Relaxed structures from a DFT study of these cases:
- HfCl4 adsorbed on a full inhibitor layer of isopropanol (bound by iPrOH + OH* → C3H7O* + H2O; 5.0 per nm²) on amorphous HfO2 with 6.7 OH per nm²
- the reaction [C3H7O]* + HfCl4 → Cl* + [C3H7O]HfCl3 at a full inhibitor layer of isopropanol (bound by iPrOH + OH* → C3H7O* + H2O; 5.0 per nm²) on amorphous HfO2 with 6.7 OH per nm²
- the reaction HfCl4 → HfCl3* + Cl* at a full inhibitor layer of isopropanol (bound by iPrOH + OH* → C3H7O* + H2O; 5.0 per nm²) on amorphous HfO2 with 6.7 OH per nm²
- the reaction O-H* + HfCl4 → O-HfCl3* + HCl at a full inhibitor layer of isopropanol (bound by iPrOH + OH* → C3H7O* + H2O; 5.0 per nm²) on amorphous HfO2 with 6.7 OH per nm²
- HfCl4 adsorbed on a full inhibitor layer of isopropanol (bound by iPrOH + OH* → C3H7O* + H2O; 5.0 per nm²), less one molecule per cell, on amorphous HfO2 with 6.7 OH per nm²
- the reaction HfCl4 → HfCl3* + Cl* at a full inhibitor layer of isopropanol (bound by iPrOH + OH* → C3H7O* + H2O; 5.0 per nm²), less one molecule per cell, on amorphous HfO2 with 6.7 OH per nm²
- the reaction [C3H7O]* + HfCl4 → Cl* + [C3H7O]HfCl3 at a full inhibitor layer of isopropanol (bound by iPrOH + OH* → C3H7O* + H2O; 5.0 per nm²), less one molecule per cell, on amorphous HfO2 with 6.7 OH per nm²
- the reaction O-H* + HfCl4 → O-HfCl3* + HCl at a full inhibitor layer of isopropanol (bound by iPrOH + OH* → C3H7O* + H2O; 5.0 per nm²), less one molecule per cell, on amorphous HfO2 with 6.7 OH per nm²

They can include metastable forms and reference structures, such as a clean host or a free molecule. Learned potentials proposed many of the starting structures, and made any amorphous part.

A slab (C15Cl4H44Hf29O63), relaxed in r2SCAN+rVV10 with the first 49 atoms held:
155
Lattice="11.0452 0 0 -0.3012 10.8186 0 0 0 30" pbc="T T F"
H 3.936 6.808 6
O 4.147 7.473 6.655
H 0.503 1.544 7.021
H 2.618 3.776 7.005
O 1.034 0.885 7.479
O 1.971 3.436 7.627
H 6.892 8.544 7.691
O 1.544 9.102 7.87
O 9.528 8.735 8.066
Hf 3.057 7.979 8.209
H 4.377 10.627 8.22
O 2.018 6.307 8.3
O 4.565 9.685 8.312
O 6.901 8.257 8.61
Hf -0.088 9.996 8.559
O 10.165 4.413 8.75
Hf 2.333 1.742 8.914
O 4.261 1.958 8.916
Hf 1.026 4.792 8.981
H 6.879 6.044 8.958
O 9.872 0.572 9.287
O 6.962 5.309 9.578
O 7.571 2.533 9.751
Hf 8.725 8.243 9.782
O 1.72 0.124 9.932
Hf 5.617 9.168 10.042
O 1.548 3.061 10.13
Hf 8.717 4.309 10.109
O 3.958 7.954 10.117
Hf 5.618 2.347 10.356
O 9.403 6.454 10.389
O 10.53 9.066 10.431
O 5.564 0.263 10.567
Hf 8.797 1.012 10.78
O 7.66 9.826 10.836
O 0.983 5.385 10.872
O 5.046 4.194 10.951
O 6.887 7.56 10.973
O 9.74 2.813 11.216
Hf 6.206 5.764 11.69
O 1.466 8.172 11.661
Hf 0.733 10.249 11.7
Hf -0.152 6.857 11.828
Hf 0.517 3.438 11.92
O 7.726 4.499 11.956
O 4.279 2.079 12.061
O 6.846 1.814 12.203
Hf 3.387 7.977 12.179
O 5.192 9.052 12.168
O 10.004 0.182 12.194
O 1.027 1.495 12.306
O 4.222 6.134 12.362
O 10.241 5.045 12.537
O 2.82 10.192 12.526
Hf 5.164 0.29 12.656
Hf 7.367 8.688 12.711
Hf 4.055 3.958 12.844
O 9.337 8.183 12.896
O 2.088 4.034 13.142
Hf 7.447 3.149 13.597
O 5.805 4.337 13.648
O 6.853 6.944 13.601
O 6.744 10.352 13.621
O 0.467 9.887 13.705
Hf 10.785 1.077 13.918
O 0.375 6.868 13.861
O -0.058 3.159 14.123
O 8.857 1.787 14.219
O 2.978 8.118 14.209
O 4.448 0.083 14.536
Hf 10.203 5.141 14.509
Hf 2.244 10.089 14.742
Hf 10.184 8.602 14.824
O 3.848 2.78 14.926
O 8.263 4.645 14.875
O 1.539 1.235 15.002
O 6.514 1.917 15.096
Hf 1.851 3.326 15.102
Hf 7.924 0.296 15.246
O 3.269 5.209 15.181
O 9.612 10.526 15.185
H 5.81 4.576 15.322
Hf 1.926 6.759 15.311
O 9.41 6.792 15.447
Hf 7.387 6.48 15.526
O 0.743 5.05 15.69
O 7.937 8.821 15.701
O 0.947 8.571 15.836
Hf 4.796 1.439 16.031
O 5.938 5.017 16.203
H 5.393 9.814 16.178
Cl 5.273 7.75 16.468
O 5.956 10.504 16.58
O 3.002 10.753 16.666
H -0.031 2.53 16.856
Hf 4.021 4.812 17.096
O 2.307 3.498 17.17
O 2.618 6.48 17.237
H 0.965 1.07 17.341
H 0.38 10.151 17.367
H 10.266 3.992 17.466
H 10.497 6.103 17.538
Cl 8.534 0.782 17.636
O 7.85 7.003 17.635
O 4.816 2.756 17.651
C 10.951 3.19 17.725
Hf 7.417 9.011 17.714
C 1.175 0.158 17.875
H 2.731 7.115 17.947
C 2.358 10.737 17.965
H 8.314 5.084 18.115
H 7.37 2.957 18.204
C 1.276 3.721 18.174
H 1.208 4.803 18.293
H 1.91 8.691 18.279
H 3.116 0.738 18.525
H 10.489 2.585 18.505
C 8.55 6.072 18.524
C 10.06 6.227 18.526
H 3.647 9.089 18.552
H 5.901 0.59 18.675
C 2.618 9.424 18.675
H 6.551 4.424 18.76
H 0.745 0.217 18.876
H 10.373 7.181 18.935
C 5.395 2.66 18.991
C 6.72 3.375 18.971
O 4.221 5.305 18.956
H 10.453 5.442 19.176
Cl 9.306 9.239 19.174
H 1.732 2.02 19.434
C 5.5 1.23 19.454
C 1.706 3.105 19.492
H 4.717 3.2 19.648
Cl 5.978 8.97 19.624
H 2.151 6.967 19.737
H 2.419 9.53 19.744
H 4.545 0.82 19.779
H 2.688 3.472 19.787
H 7.217 3.289 19.939
H 6.902 6.168 19.915
C 7.99 6.18 19.927
H 4.653 6.93 20.093
C 4.079 6.003 20.186
H 6.188 1.162 20.298
H 0.988 3.382 20.268
H 8.318 7.103 20.403
H 8.344 5.336 20.522
C 2.629 6.358 20.503
H 2.028 5.46 20.645
H 5.675 4.856 21.118
C 4.659 5.183 21.333
H 2.601 6.933 21.431
H 4.044 4.301 21.533
H 4.681 5.789 22.241

A slab (C15H44Hf28O63), relaxed in r2SCAN+rVV10 with the first 49 atoms held:
150
Lattice="11.0452 0 0 -0.3012 10.8186 0 0 0 30" pbc="T T F"
H 3.936 6.808 6
O 4.147 7.473 6.655
H 0.503 1.544 7.021
H 2.618 3.776 7.005
O 1.034 0.885 7.479
O 1.971 3.436 7.627
H 6.892 8.544 7.691
O 1.544 9.102 7.87
O 9.528 8.735 8.066
Hf 3.057 7.979 8.209
H 4.377 10.627 8.22
O 2.018 6.307 8.3
O 4.565 9.685 8.312
O 6.901 8.257 8.61
Hf -0.088 9.996 8.559
O 10.165 4.413 8.75
Hf 2.333 1.742 8.914
O 4.261 1.958 8.916
Hf 1.026 4.792 8.981
H 6.879 6.044 8.958
O 9.872 0.572 9.287
O 6.962 5.309 9.578
O 7.571 2.533 9.751
Hf 8.725 8.243 9.782
O 1.72 0.124 9.932
Hf 5.617 9.168 10.042
O 1.548 3.061 10.13
Hf 8.717 4.309 10.109
O 3.958 7.954 10.117
Hf 5.618 2.347 10.356
O 9.403 6.454 10.389
O 10.53 9.066 10.431
O 5.564 0.263 10.567
Hf 8.797 1.012 10.78
O 7.66 9.826 10.836
O 0.983 5.385 10.872
O 5.046 4.194 10.951
O 6.887 7.56 10.973
O 9.74 2.813 11.216
Hf 6.206 5.764 11.69
O 1.466 8.172 11.661
Hf 0.733 10.249 11.7
Hf -0.152 6.857 11.828
Hf 0.517 3.438 11.92
O 7.726 4.499 11.956
O 4.279 2.079 12.061
O 6.846 1.814 12.203
Hf 3.387 7.977 12.179
O 5.192 9.052 12.168
O 9.968 0.178 12.261
O 0.995 1.489 12.35
O 4.172 6.115 12.352
O 2.788 10.185 12.549
Hf 5.154 0.299 12.634
O 10.276 5.032 12.575
Hf 4.041 3.97 12.821
O 9.403 8.108 12.798
Hf 7.373 8.672 12.757
O 2.076 3.971 13.164
O 6.754 6.873 13.471
O 6.706 10.453 13.478
Hf 7.467 3.146 13.59
O 5.795 4.304 13.642
O 0.45 9.916 13.729
O 0.409 6.856 13.876
Hf 10.783 1.069 13.988
O -0.06 3.153 14.21
O 3.026 8.122 14.238
O 8.856 1.749 14.279
O 4.443 0.1 14.528
Hf 10.248 5.142 14.554
Hf 10.155 8.615 14.737
O 8.296 4.705 14.842
Hf 2.25 10.093 14.767
O 7.906 8.742 14.886
O 6.53 1.864 15.014
O 3.865 2.815 14.987
H 5.703 5.018 15.008
Hf 7.89 0.15 15.129
O 1.55 1.22 15.094
Hf 1.865 3.332 15.143
O 3.224 5.21 15.122
Hf 1.923 6.802 15.323
Hf 7.496 6.651 15.414
O 9.608 10.525 15.386
O 9.524 6.831 15.559
O 0.763 5.048 15.794
O 0.975 8.604 15.826
O 5.819 5.463 15.918
Hf 4.868 1.432 15.997
O 3.143 10.727 16.718
O 6.184 10.777 16.683
H 7.767 3.548 16.914
Hf 4.149 4.809 16.943
H 5.944 9.886 16.967
H 10.742 3.301 17.183
O 2.47 3.474 17.22
O 2.919 6.611 17.155
O 7.334 7.293 17.303
O 5.233 2.939 17.461
H 8.939 8.583 17.469
H 0.628 10.743 17.538
H 7.928 1.892 17.553
C 7.681 2.928 17.805
H 0.478 1.852 17.857
H 9.739 6.283 17.928
C 0.251 2.903 18.036
H 2.838 7.061 17.996
C 8.323 7.913 18.099
H 1.19 9.199 18.145
C 2.728 10.721 18.089
C 1.528 3.68 18.301
H 1.292 4.751 18.327
C 1.286 10.278 18.273
C 6.306 3.044 18.435
H 3.697 8.844 18.404
H 3.126 0.935 18.453
H 8.42 3.271 18.532
C 9.249 6.866 18.71
H 7.044 9.539 18.748
O 4.55 5.361 18.778
H 10.64 2.965 18.905
H 6.219 4.043 18.859
C 3.669 9.827 18.879
H 4.686 10.217 18.891
H 6.248 1.017 19.162
C 7.684 8.77 19.182
H 8.672 6.188 19.344
H 4.982 7.279 19.313
H 10.02 7.341 19.321
H 0.944 10.55 19.276
C 6.095 2.03 19.54
C 2.142 3.258 19.626
H 2.196 2.17 19.699
H 3.142 3.674 19.743
C 4.663 6.338 19.781
H 2.524 6.849 19.84
H 7.081 8.151 19.849
H 8.452 9.272 19.775
H 3.337 9.71 19.913
H 5.089 2.11 19.956
H 6.815 2.199 20.344
H 6.691 5.78 20.267
H 1.518 3.617 20.447
C 3.339 6.557 20.508
C 5.734 5.907 20.774
H 3.032 5.641 21.016
H 5.452 4.954 21.231
H 3.447 7.345 21.256
H 5.858 6.649 21.565

A slab (C15Cl4H44Hf29O63), relaxed in r2SCAN+rVV10 with the first 49 atoms held:
155
Lattice="11.0452 0 0 -0.3012 10.8186 0 0 0 30" pbc="T T F"
H 3.936 6.808 6
O 4.147 7.473 6.655
H 0.503 1.544 7.021
H 2.618 3.776 7.005
O 1.034 0.885 7.479
O 1.971 3.436 7.627
H 6.892 8.544 7.691
O 1.544 9.102 7.87
O 9.528 8.735 8.066
Hf 3.057 7.979 8.209
H 4.377 10.627 8.22
O 2.018 6.307 8.3
O 4.565 9.685 8.312
O 6.901 8.257 8.61
Hf -0.088 9.996 8.559
O 10.165 4.413 8.75
Hf 2.333 1.742 8.914
O 4.261 1.958 8.916
Hf 1.026 4.792 8.981
H 6.879 6.044 8.958
O 9.872 0.572 9.287
O 6.962 5.309 9.578
O 7.571 2.533 9.751
Hf 8.725 8.243 9.782
O 1.72 0.124 9.932
Hf 5.617 9.168 10.042
O 1.548 3.061 10.13
Hf 8.717 4.309 10.109
O 3.958 7.954 10.117
Hf 5.618 2.347 10.356
O 9.403 6.454 10.389
O 10.53 9.066 10.431
O 5.564 0.263 10.567
Hf 8.797 1.012 10.78
O 7.66 9.826 10.836
O 0.983 5.385 10.872
O 5.046 4.194 10.951
O 6.887 7.56 10.973
O 9.74 2.813 11.216
Hf 6.206 5.764 11.69
O 1.466 8.172 11.661
Hf 0.733 10.249 11.7
Hf -0.152 6.857 11.828
Hf 0.517 3.438 11.92
O 7.726 4.499 11.956
O 4.279 2.079 12.061
O 6.846 1.814 12.203
Hf 3.387 7.977 12.179
O 5.192 9.052 12.168
O 9.958 0.181 12.255
O 0.994 1.492 12.345
O 4.191 6.124 12.363
O 2.787 10.177 12.533
Hf 5.158 0.303 12.639
O 10.274 5.039 12.581
Hf 7.383 8.704 12.748
Hf 4.045 3.956 12.843
O 9.396 8.11 12.805
O 2.072 4.005 13.159
O 6.794 6.865 13.474
O 6.717 10.465 13.498
Hf 7.453 3.14 13.597
O 5.799 4.328 13.66
O 0.449 9.904 13.718
O 0.384 6.857 13.898
Hf 10.768 1.073 13.978
O -0.068 3.164 14.196
O 3.016 8.115 14.241
O 8.846 1.767 14.322
O 4.42 0.104 14.506
Hf 10.242 5.149 14.56
Hf 10.164 8.608 14.745
O 8.268 4.757 14.815
Hf 2.242 10.09 14.76
O 3.848 2.799 14.882
O 7.875 8.725 14.897
O 6.502 1.87 14.996
O 1.533 1.221 15.073
Hf 1.865 3.325 15.127
H 5.713 5.041 15.061
Hf 7.877 0.158 15.177
O 3.237 5.217 15.155
Hf 7.476 6.672 15.344
Hf 1.924 6.793 15.338
O 9.599 10.507 15.301
O 9.484 6.837 15.615
O 0.76 5.039 15.794
O 0.963 8.599 15.828
Hf 4.829 1.441 15.981
O 5.833 5.517 15.957
O 6.081 10.808 16.631
O 3.114 10.74 16.683
H 7.726 3.792 17.024
Hf 4.138 4.83 16.996
H 5.935 9.952 17.056
O 2.514 3.432 17.187
O 2.845 6.586 17.201
H 10.684 3.395 17.302
H 0.533 1.863 17.408
H 7.914 2.063 17.366
O 5.222 2.965 17.427
H 0.668 10.808 17.638
Cl 6.935 7.724 17.73
C 7.655 3.03 17.8
C 0.292 2.79 17.933
H 0.095 5.951 18
H 2.73 7.031 18.043
H 10.327 7.501 17.977
H 3.726 8.704 18.1
H 1.163 9.199 18.108
C 2.782 10.622 18.076
Cl 8.838 10.521 18.182
C 1.577 3.521 18.296
C 1.329 10.258 18.304
C 6.28 3.013 18.433
H 1.37 4.586 18.436
H 3.28 0.786 18.522
H 8.396 3.238 18.575
C 10.684 6.708 18.637
C 3.705 9.605 18.717
H 10.777 2.504 18.824
O 4.51 5.347 18.821
H 8.812 5.662 18.766
H 4.726 9.971 18.803
H 6.27 0.914 18.931
H 6.136 3.955 18.959
H 0.392 7.125 19.312
H 1.041 10.473 19.336
C 6.108 1.876 19.419
C 9.536 6.136 19.445
H 2.177 1.892 19.596
C 2.186 2.98 19.577
H 4.861 7.205 19.579
H 3.207 3.342 19.705
H 3.371 9.348 19.725
H 5.113 1.888 19.867
C 4.597 6.205 19.94
Hf 8.25 8.974 19.899
H 10.454 4.281 20.04
H 2.449 6.573 20.014
O 8.862 7.207 20.083
H 6.843 1.964 20.223
H 6.663 5.722 20.337
H 1.593 3.326 20.426
C 9.975 5.144 20.503
C 3.268 6.282 20.677
C 5.705 5.716 20.859
Cl 6.224 9.293 21.024
H 9.119 4.796 21.082
H 3.012 5.316 21.116
H 5.489 4.699 21.197
H 10.687 5.615 21.185
H 3.327 7.02 21.479
Cl 9.692 9.987 21.452
H 5.794 6.363 21.733

A slab (C12ClH37Hf28O62), relaxed in r2SCAN+rVV10 with the first 49 atoms held:
140
Lattice="11.0452 0 0 -0.3012 10.8186 0 0 0 30" pbc="T T F"
H 3.936 6.808 6
O 4.147 7.473 6.655
H 0.503 1.544 7.021
H 2.618 3.776 7.005
O 1.034 0.885 7.479
O 1.971 3.436 7.627
H 6.892 8.544 7.691
O 1.544 9.102 7.87
O 9.528 8.735 8.066
Hf 3.057 7.979 8.209
H 4.377 10.627 8.22
O 2.018 6.307 8.3
O 4.565 9.685 8.312
O 6.901 8.257 8.61
Hf -0.088 9.996 8.559
O 10.165 4.413 8.75
Hf 2.333 1.742 8.914
O 4.261 1.958 8.916
Hf 1.026 4.792 8.981
H 6.879 6.044 8.958
O 9.872 0.572 9.287
O 6.962 5.309 9.578
O 7.571 2.533 9.751
Hf 8.725 8.243 9.782
O 1.72 0.124 9.932
Hf 5.617 9.168 10.042
O 1.548 3.061 10.13
Hf 8.717 4.309 10.109
O 3.958 7.954 10.117
Hf 5.618 2.347 10.356
O 9.403 6.454 10.389
O 10.53 9.066 10.431
O 5.564 0.263 10.567
Hf 8.797 1.012 10.78
O 7.66 9.826 10.836
O 0.983 5.385 10.872
O 5.046 4.194 10.951
O 6.887 7.56 10.973
O 9.74 2.813 11.216
Hf 6.206 5.764 11.69
O 1.466 8.172 11.661
Hf 0.733 10.249 11.7
Hf -0.152 6.857 11.828
Hf 0.517 3.438 11.92
O 7.726 4.499 11.956
O 4.279 2.079 12.061
O 6.846 1.814 12.203
Hf 3.387 7.977 12.179
O 5.192 9.052 12.168
O 9.956 0.178 12.268
O 0.989 1.489 12.351
O 4.184 6.12 12.356
O 2.786 10.186 12.544
Hf 5.148 0.299 12.638
O 10.281 5.036 12.586
Hf 7.385 8.7 12.74
Hf 4.043 3.964 12.831
O 9.407 8.106 12.792
O 2.077 3.979 13.163
O 6.774 6.874 13.473
O 6.704 10.464 13.472
Hf 7.47 3.14 13.586
O 5.802 4.308 13.638
O 0.447 9.915 13.73
O 0.388 6.866 13.897
Hf 10.783 1.071 13.996
O -0.06 3.161 14.217
O 3.02 8.119 14.235
O 8.859 1.757 14.294
O 4.442 0.091 14.529
Hf 10.244 5.154 14.566
Hf 10.155 8.613 14.745
O 8.279 4.737 14.815
O 7.915 8.75 14.845
Hf 2.247 10.093 14.774
O 6.52 1.868 14.992
O 3.866 2.806 14.956
H 5.746 4.957 15.018
Hf 7.889 0.155 15.133
O 1.55 1.223 15.088
Hf 1.872 3.335 15.142
O 3.238 5.218 15.131
Hf 1.927 6.802 15.337
Hf 7.468 6.67 15.351
O 9.607 10.522 15.39
O 9.484 6.841 15.6
O 0.768 5.055 15.794
O 0.979 8.61 15.831
O 5.856 5.429 15.918
Hf 4.87 1.429 15.995
O 6.51 0.007 16.691
O 3.137 10.743 16.714
H 7.739 3.602 16.931
Hf 4.165 4.823 16.957
H 6.094 9.939 17.071
H 10.761 3.277 17.166
O 2.49 3.481 17.211
O 2.903 6.604 17.176
H 7.95 1.941 17.535
O 5.23 2.94 17.456
Cl 6.882 7.725 17.528
H 0.648 10.739 17.584
H 0.526 1.83 17.807
C 7.676 2.963 17.812
C 0.277 2.871 18.01
H 2.838 7.069 18.011
C 2.757 10.69 18.096
H 1.206 9.183 18.155
C 1.541 3.662 18.292
H 1.296 4.731 18.328
H 3.733 8.804 18.283
C 1.315 10.258 18.299
C 6.298 3.028 18.443
H 3.181 0.888 18.495
H 8.407 3.312 18.543
O 4.573 5.375 18.782
C 3.703 9.751 18.825
H 10.666 2.899 18.88
H 6.187 4.008 18.903
H 4.722 10.133 18.862
H 6.268 0.973 19.096
H 4.883 7.309 19.343
H 0.993 10.514 19.311
C 6.102 1.97 19.509
C 2.157 3.231 19.612
H 2.209 2.143 19.679
H 3.158 3.645 19.729
C 4.685 6.335 19.806
H 3.369 9.568 19.849
H 5.096 2.023 19.93
H 2.526 6.618 19.993
H 6.79 5.98 20.1
H 6.822 2.12 20.316
H 1.537 3.588 20.437
C 3.4 6.421 20.621
C 5.873 5.993 20.691
H 5.729 5.011 21.15
H 3.219 5.486 21.154
H 3.472 7.226 21.356
H 5.988 6.733 21.485

A molecule (C3Cl3H7HfO), relaxed in r2SCAN+rVV10:
15
C3Cl3H7HfO
C 0.665 -1.621 0.479
C -0.04 -0.723 -0.517
C 0.894 -0.141 -1.559
O -0.665 0.344 0.19
H 1.117 -2.471 -0.035
H 1.454 -1.068 0.992
H -0.036 -1.999 1.223
H -0.846 -1.277 -1.011
H 1.694 0.423 -1.074
H 1.344 -0.94 -2.149
H 0.356 0.527 -2.231
Hf -1.302 1.807 1.143
Cl -0.632 1.576 3.357
Cl -0.382 3.728 0.21
Cl -3.622 1.834 0.983
